Compound & Symmetry & Functional & Result \\
\hline
ordered Cs$_{0.5}$K$_{0.5}$ZnSb$_{0.75}$P$_{0.25}$ & Cm & r²SCAN & average bond length from Sb to its 3 closest atoms 2.603 angstrom; average bond length from P to its 3 closest atoms 2.445 angstrom \\
Sb7PS12 & Pm & r²SCAN+D3(BJ) & average bond length from Sb to its 3 closest atoms 2.574 angstrom; average bond length from P to its 3 closest atoms 2.263 angstrom \\
BiSb$_{7}$O$_{14}$ & P1 & r²SCAN & average bond length from Sb to its 3 closest atoms 2.020 angstrom \\